DFT results

Q: What does a collision-limit estimate on ωB97M-V//PBE0-D3(BJ) give for the gas-phase reaction PMe2(OtBu) → PMe2 + OtBu (remark: not checked against measurements)?
A: The log10(k∞,max/s⁻¹) at 200 °C is -20.0, the log10(k∞,max/s⁻¹) at 300 °C is -13.0 and the log10(k∞,max/s⁻¹) at 400 °C is -8.2.

Q: What does HSE06 on r2SCAN geometries give for an O atom (bonded to 2 In and 2 Zn at 1.91 to 2.27 Å) in amorphous indium gallium zinc oxide with an atomic ratio of In:Ga:Zn = 2:1:3 (quenched structure 1, no defects) (remark: such values missed their lab check; a learned potential made the glass)?
A: The ¹⁷O C_Q is -2.59 MHz.

Q: What does r2SCAN + T-matrix and Boltzmann transport give for As on Ge's site in diamond-cubic Ge (Fd-3m) (charge +1, no free-carrier scattering, 1e20 defects/cm³) (remark: this method missed its lab check on dopants that give free carriers)?
A: The phonon thermal conductivity at 200 K is 90.0 W/m·K, the phonon thermal conductivity at 400 K is 42.6 W/m·K and the phonon thermal conductivity at 600 K is 27.4 W/m·K.

Task: estimate the PBE0-D3(BJ)//ωB97X-D3(BJ) result for the gas-phase ion-pair formation e⁻ + CdCl2 → CdCl⁺ + Cl⁻ + e⁻ (remark: not checked against measurements).
Answer: thermochemical threshold Eth(0 K) 8.98 eV

Q: What does rev-vdW-DF2//r2SCAN+rVV10 give for the reaction Hf(CH3)3* + F* → Hf vacancy + HfF(CH3)3(g) at a top Hf atom (originally bonded to 5 F and 1 O) on amorphous HfO2 with 6.7 F per nm² (1.19 nm² cell) (remark: not checked against measurements; one patch of a glass that a learned potential made; the surface is metastable, as it has a lower form)?
A: The energy cost of releasing the etch product from the surface into the gas phase is 2.89 eV.

Task: estimate the RPBE//rev-vdW-DF2 result for CH3N(CH2)CH2CN(CH3)CH3 on the (111) surface of nickel (remark: the same calculation in rev-vdW-DF2 missed its lab check).
Answer: E_form (ref. CH4(g), NH3(g), H2(g)) 8.71 eV

Task: estimate the r2SCAN meta-GGA result for a Ga atom (neighbours O at 1.78, 1.84 and 1.88 Å; nearest metal In at 3.11 Å; 1.77 Å from the defect) at an O vacancy (charge +1; the missing O was bonded to 2 Ga and 1 Zn; nearest metals Ga at 1.8 Å, Ga at 1.8 Å, Zn at 2.1 Å, Ga at 2.9 Å and Zn at 3.5 Å) in amorphous indium gallium zinc oxide with an atomic ratio of In:Ga:Zn = 1:3:2 (remark: a learned potential made the glass; this form is never the stable one in HSE06).
Answer: local s spin magnetization inside the PAW sphere 0.026 electrons, α minus β p-electron population in the atom's PAW sphere 0.055 electrons and atomic d spin population ρd within the PAW radius 0.013 electrons

Q: What does PBEsol on HSE06 geometries give for an aluminum–oxygen defect pair (Al_Si–O_i) in diamond cubic Si (Fd-3m, cubic) (charge 0, spin 1/2, about Cs symmetry, nucleus: Si with 3 Si at 2.31 to 2.34 Å and 1 Al at 2.55 Å, with the most spin) (remark: this charge is never the stable one; probably depends on the cell's size; sensitive to the k-mesh)?
A: The atomic spin population (Voronoi partitioning) is 0.132 electrons.

Q: What does B2GP-PLYP-D3(BJ)//ωB97X-D3(BJ) give for the gas-phase electron-impact dissociative ionization SnCl3(OCH2CF3) + e⁻ → OCH2CF3⁺ (rearranged) + SnCl3 + 2e⁻ (remark: not checked against measurements)?
A: The thermochemical threshold Eth(0 K) is 10.99 eV.

Task: estimate the r2SCAN + Boltzmann transport with a constant relaxation time result for SrHg2 (P6/mmm, hexagonal) (r2SCAN-relaxed structure) (remark: this method missed its lab check on Hall coefficients for a constant mean free path; the lattice has imaginary phonons at 295 K in one or more functionals; a component's sign depends on the scattering that is assumed).
Answer: ordinary low-field Hall coefficient RH for B ∥ a at 295 K (negative for electrons) 1.43 ×10⁻¹⁰ m³/C, ordinary Hall coefficient R0 in the low-field limit (T = 295 K, H ∥ c, negative for electrons) 16.0 ×10⁻¹⁰ m³/C and direction-averaged initial slope dρ_H/dB of the ordinary Hall resistivity at 295 K (negative if electron-like) 6.28 ×10⁻¹⁰ m³/C

Task: estimate the DFT (PBEsol) result for MgO in the rock-salt structure with Sr occupying 2 of the 16 Mg sites in the cell (one quasi-random cell, stress-free, space group Fmmm, pseudocubic axes a ≤ b ≤ c) (remark: the same calculation in PBEsol on the r2SCAN+rVV10 structure missed its lab check).
Answer: ion-clamped dielectric constant in the a direction 3.41, high-frequency dielectric constant along b 3.41 and cc component of the high-frequency dielectric tensor ε∞ 3.41

Q: What does rev-vdW-DF2//r2SCAN+rVV10 give for the reaction Ti(OCH3)* + CH3OH(g) → Ti(OCH3)2* + H* (on O) at a top Ti atom (originally bonded to 5 O) on TiO2 (rutile, P4₂/mnm, clean (110) surface) (1.15 nm² surface cell) (remark: not checked against measurements; a state may be metastable; sensitive to the slab's thickness)?
A: The ΔE_rxn for the ligand-uptake step is -0.04 eV.